Simulation summary

With GGA-PBEsol, we obtain for Rb2PdHgI6 (space group I4/mmm) (remark: doubtful: it includes the strain energy of another functional's geometry) a formation energy of -0.91 eV per atom.

Calculations on AgAuPt2 (space group C2/m, #12) with DFT-LDA (remark: doubtful: it includes the strain energy of another functional's geometry) yield a formation energy of 0.00 eV per atom.